First-principles data

1. LuCu4Al8 (I4/mmm), +1% biaxial strain in the (001) plane: PET-MAD-S 1.6 (machine-learned potential) energy relative to the unstrained cell 1.882 meV/atom, mean in-plane stress, positive in tension 2.024 GPa
2. ordered Zr0.2Hf0.8N (R-3m): MACE-MPA-0 (machine-learned potential) bulk modulus 271 GPa
3. L12 trinickel silicide, +2% biaxial strain in the (001) plane: r2SCAN volume 10.6 Å³ per atom
4. AgAlMo2O8 (P2), -4.5% biaxial strain in the (001) plane, other dimensions held: HSE06@PBE calculated smallest direct gap 2.283 eV
5. lead monoselenide (Cmcm): rev-vdW-DF2 (remark: without LO-TO splitting) highest zone-center phonon 134 cm⁻¹
6. Mg5ZnO6 (P31m), +2% biaxial strain in the (10-10) plane: PBEsol (remark: doubtful) hole mass (harmonic mean over directions) 1.408 m_e
7. ordered CdSe0.25S0.25Te0.5 (Pm): Stillinger-Weber (force field) (remark: without LO-TO splitting) highest zone-center phonon 339 cm⁻¹
8. ScGe2SbTe5 (P3m1), -2% biaxial strain in the (0001) plane: LDA volume 26.9 Å³ per atom
9. MoSSe (Cm), at 2 GPa: PBE+D3(BJ) lattice constant a 24.96 Å, lattice constant b 3.192 Å, lattice constant c 5.524 Å, density 6.404 g/cm³, mean distance to the nearest neighbour 2.434 Å, shortest distance from Se to its first shell of neighbours 2.507 Å
10. ordered Sc0.5In0.5N (P4/mmm), -1% uniaxial strain along [110]: PBEsol mean transverse strain 0.289 %
11. ZrTiN (Cmmm), +2% uniaxial strain along [010], other dimensions held: LDA density of states within about 0.2 eV of the Fermi level 0.590 states/eV per atom
12. CdB2I8 (P-3m1): HSE06@PBE calculated band gap 1.32 eV
13. Li2CuP (Fm-3m): PET-MAD-S 1.6 (machine-learned potential) (remark: doubtful: the cell is unstable against strain in DFT) elastic constant C11 27.08 GPa, elastic constant C12 71.76 GPa, elastic constant C44 78.02 GPa
14. ordered Hf0.5Zr0.5Se2 (R-3m), at 6 GPa: LAK volume 21.6 Å³ per atom
15. V3Mn3Sn2 (Pm), at 2.5 GPa: AM05 density of states within about 0.2 eV of the Fermi level 0.848 states/eV per atom, spin polarisation near the Fermi level 5.29 %, largest spin moment on one atom 1.591 μB
16. OsSnO (Pmn21): PBEsol volume 15.6 Å³ per atom